First-principles data

Formula & Space group & System & experiment & Method & Remark & Result \\
\hline
Cu3Ir4O12 & Im-3, No. 204 & - & - & HSE12 & - & N(E) within ~0.4 eV of EF 0.341 states/eV per atom \\
PtSrZn & Pnma, No. 62 & - & - & SevenNet-l3i5 (machine-learned potential) & - & bulk modulus 68 GPa \\
YScAlN3 & P3m1 & neutral N vacancy (site 2 of 6), 48-atom cell & - & PBEsol & doubtful & net spin magnetic moment per cell 0.125 μ_B; maximum site-projected spin moment 0.006 μ_B \\
Mo10Si5P & I422 & As substituting for Si (next to 8 Mo and 2 P), 1 in 15 & - & HSE06 & - & ΔE_sub 1.58 eV \\
Mo2N6V3Zr & P3m1, No. 156 & neutral zirconium vacancy, calculated in a cell of 48 atoms & - & TM & - & N(E) within ~0.4 eV of EF 0.551 states/eV per atom \\
AuCrTe2(10-10) slab & R-3m, No. 166 & film thickness 4.6 Å & - & HSE06 & - & N(E) within ~0.2 eV of EF 0.228 states/eV per atom; electron spin polarization in an energy window around EF 83.05 %; maximum site-projected spin moment 4.051 μ_B \\
Lu2TiO5 & Cmcm & (001) surface, 10.3 Å film & - & r2SCAN+D3(BJ)-ATM & - & electron affinity 1.21 eV \\
Al2Nb2TaW3 & C2, No. 5 & - & - & PET-OMAD-S (machine-learned potential) & - & V/N 16.1 Å³/atom \\
SrMgH4 & Cmc21 & (010) surface, 6.6 Å film & - & sX-LDA & - & calculated band gap 3.51 eV \\
InGaSe2 & Pmm2 & - & - & rVV10 & without LO-TO splitting & ω_max(Γ) 265 1/cm \\
reidite (zirconium orthosilicate) & - & - & ZrSiO4 (body-centred tetragonal, I41/amd): band gap 6.5 eV (approximate experimental value) & optB88-vdW & - & calculated largest gap near EF 4.133 eV; calculated occupied-unoccupied gap 4.133 eV \\
Mg2AuGaSe4 & I-42m & (100) surface, 11.9 Å film & - & r2SCAN & - & calculated band gap 1.61 eV \\